First-principles data

| Formula | Space group | Method | Result |
|---|---|---|---|
| C32H24N2O2 | P-1 | r2SCAN+rVV10 | calculated least direct gap 2.59 eV |
| Ag4SiSe4 | Cm | DFT (r2SCAN) | bulk over shear modulus 3.32; longitudinal sound speed 3.14 km/s; transverse sound speed 1.46 km/s; mean sound speed 1.64 km/s; Debye temperature 172 K; minimum lattice thermal conductivity 0.42 W/(m K) |
| La2Ru12P7 | P-6 | DFT (r2SCAN) | plasma frequency 1.94 eV; rms Fermi velocity 2.22 ×10⁵ m/s; resistivity times mean free path 31.6 ×10⁻¹⁶ Ω m²; lowest plasma frequency 1.29 eV; highest plasma frequency 2.83 eV; resistivity times mean free path along best axis 16.0 ×10⁻¹⁶ Ω m² |
| C7H6Cl2N2S | P-1 | r2SCAN+rVV10 | mean Bader charge (C) 0.22 e; mean Bader charge (H) 0.28 e; mean Bader charge (N) -1.32 e; mean Bader charge (S) -0.15 e; mean Bader charge (Cl) -0.23 e |
| Ba2FeRhO6 | Fm-3m | r2SCAN+U | mean Bader basin volume (Ba) 20.4 Å³; mean Bader basin volume (Fe) 7.6 Å³; mean Bader basin volume (Rh) 10.1 Å³; mean Bader basin volume (O) 11.7 Å³ |
| FePt2Cu | P4/mmm | DFT (r2SCAN) | site moments (Fe) 3.35 μB; site moments (Pt) 0.29 μB |
| DyRhGe2 | Immm | DFT (r2SCAN) | electrons per atom (filled shells, Ge 4p) 2.7; band centre from the Fermi level (filled shells, Ge 4p) -3.22 eV |
| Zr4GeTe5 | C2/m | r2SCAN+rVV10 | interband ε2 (0.5 eV) 15; interband ε2 (0.75 eV) 12; interband ε2 (1 eV) 11; interband ε2 (1.25 eV) 17; interband ε2 (1.5 eV) 19; interband ε2 (2 eV) 11 |